We ran LAK on r2SCAN geometries on an O atom (bonded to 2 In, 1 Ga and 1 Zn; 2.90 Å from the defect) at an O vacancy (charge 0; the missing O was bonded to 2 In and 2 Zn; nearest metals In at 1.6 Å, Zn at 1.8 Å, In at 2.3 Å, Zn at 2.5 Å and Zn at 3.4 Å) in amorphous In-Ga-Zn-O (In:Ga:Zn = 2:1:3) (remark: such values missed their lab check; a learned potential made the glass) and found that its ¹⁷O QCC (C_Q) is 1.63 MHz.

When the rearranged defect that started as C on the Ca site in tetragonal Al4Ca in I4/mmm is calculated with RPBE (remark: not checked against measurements; a host atom left its site as it relaxed; may depend on the cell's size), the ΔEf relative to the most stable C site (Al-rich limit set by E_f = 0 for a native defect) is 0.11 eV, the ΔEf relative to the most stable C site (Ca-rich limit set by E_f = 0 for a native defect) is 2.98 eV and the defect formation energy relative to the lowest-energy C site, with chemical potentials halfway between their extremes is 1.39 eV.